Compound & Space group & Case & Functional & Remark & Result \\
\hline
Er2CdS4 & Fd-3m & - & r2SCAN & - & bulk modulus 71 GPa \\
orthorhombic Ca-Mg-Pt-Ga compound CaMgPtGa & #36 & - & r2SCAN & - & unscreened plasma energy of free electrons 4.40 eV; least unscreened plasma energy over polarisations 2.34 eV; lowest plasmon 12.00 eV; plasmonic quality −ε1/ε2 at 633 nm 0.86; sunlight absorbed by an opaque piece 38 %; daylight through a 10 nm film 42 % \\
tetragonal bismuth(III) phosphate & #141 & - & r2SCAN + SOC & - & valence spin splitting 0.00 meV; valence spin splitting coefficient α 0.00 eV Å; conduction spin splitting 0.00 meV; conduction spin splitting coefficient α 0.00 eV Å \\
tetragonal Zr-Pd-Sn compound Zr$_{2}$Pd$_{9}$Sn & #123 & - & r2SCAN & - & electrons per atom (filled shells, Sn 5p) 2.5; band centre from the Fermi level (filled shells, Sn 5p) -4.48 eV \\
tetragonal Ba-Zn-In-Sn compound Ba$_{2}$Zn$_{4}$In$_{3}$Sn & #115 & - & r2SCAN & - & energy of formation -0.40 eV/atom \\
tetragonal Ag$_{4}$CuF$_{6}$ (silver copper fluoride) & #128 & - & r2SCAN+U & - & mean Bader basin volume (Ag) 17.4 Å³; mean Bader basin volume (Cu) 8.1 Å³; mean Bader basin volume (F) 12.2 Å³ \\
hexagonal Ca-Ag-Al-Sn compound Ca$_{3}$AgAl$_{3}$Sn$_{2}$ & #189 & 119Sn Mössbauer spectrum & r2SCAN & - & isomer shift against CaSnO3 or SnO2 (Sn) 1.92 mm/s; quadrupole splitting (Sn) 1.78 mm/s; field gradient Vzz (Sn) -21.4 ×10²¹ V/m²; field gradient's asymmetry (Sn) 0.00 \\
rhombohedral SrCuF$_{6}$ (strontium copper fluoride) & #166 & - & r2SCAN & - & field gradient Vzz (Sr) -2.07 ×10²¹ V/m²; field gradient's asymmetry (Sr) 0.10; quadrupole coupling size (Sr) 15.2 MHz; highest NQR line (Sr) 2.54 MHz; field gradient Vzz (Cu) 0.33 ×10²¹ V/m²; field gradient's asymmetry (Cu) 0.95 \\
Rh4PdZn5 & P4/mmm & - & r2SCAN & - & resistivity times mean free path along worst axis 15.5 ×10⁻¹⁶ Ω m² \\
monoclinic C$_{3}$N$_{2}$Ti$_{6}$ & #12 & - & r2SCAN & metallic, and in good metals electrons carry most of the heat & electronic thermal conductivity by Wiedemann Franz at 300 K 37 W/(m K); bulk over shear modulus 1.34; longitudinal sound speed 9.62 km/s; transverse sound speed 5.89 km/s; mean sound speed 6.50 km/s; Debye temperature 877 K; minimum lattice thermal conductivity 2.4 W/(m K) \\
Ag8SnSe6 & Pmn21 & - & r2SCAN & - & elastic constant (C11) 60.8 GPa; elastic constant (C12) 31.9 GPa; elastic constant (C13) 38.6 GPa; elastic constant (C22) 58.6 GPa; elastic constant (C23) 30.8 GPa; elastic constant (C33) 51.1 GPa \\
Sn4AsTe2S & P2/m & - & r2SCAN+rVV10 & - & resistivity times mean free path along worst axis 24.1 ×10⁻¹⁶ Ω m² \\